Simulation summary

Within HSE06, interstitial oxygen in amorphous gallium zinc oxide (Ga:Zn = 5:1) (at a site where it rests at charge 0 as a peroxide ion, with O bonded to Ga at 1.82 Å, and O bonded to Zn at 1.92 Å, Ga at 1.92 Å) (remark: a learned potential made the glass; not checked against measurements, and a related check on crystals missed; a single hole may be bound too weakly; one site in one model) is found to have a transition level ε(0/−) measured down from the CBM of 1.59 eV, a transition level ε(−/2−) measured down from the CBM of 1.88 eV, a transition level ε(0/−) measured from the VBM of 1.90 eV and a transition level ε(−/2−) measured from the VBM of 1.62 eV.
N on O's site in amorphous In-Ga-Zn oxide (In:Ga:Zn = 1:2:1) (at an O site originally bonded to Ga at 1.84 Å, Zn at 1.92 Å, In at 2.10 Å) was studied in r2SCAN (remark: a learned potential made the glass; not checked against measurements, and a related check on crystals missed; a single hole may be bound too weakly; one site in one model), where its transition level ε(+/0) measured down from the CBM equals 1.50 eV and its transition level ε(+/0) measured from the VBM equals 0.18 eV.
Within DD-PBE0, a-In-Ga-Zn-O (In:Ga:Zn = 1:3:2) containing an O_i defect (at a site where it rests at charge 0 as a peroxide ion, with O bonded to Ga at 1.87 Å, Zn at 2.13 Å, In at 2.46 Å, and O bonded to In at 2.18 Å, In at 2.26 Å) (remark: a learned potential made the glass; not checked against measurements, and a related check on crystals missed; one site in one model) is found to have a transition level ε(0/2−) measured down from the CBM of 1.68 eV and a transition level ε(0/2−) measured from the VBM of 2.30 eV.
a single Cl-for-O substitution in an amorphous oxide with cation composition In:Ga:Zn = 3:2:1 (O site with d(O–Ga) = 1.84 Å and d(O–In) = 2.08, 2.11 Å in the defect-free cell) was studied in HSE06 (remark: a learned potential made the glass; not checked against measurements; one site in one model; the ion has left its site, so it's more like an interstitial near a neutral vacancy), where its transition level ε(+/−) measured down from the CBM equals -1.13 eV.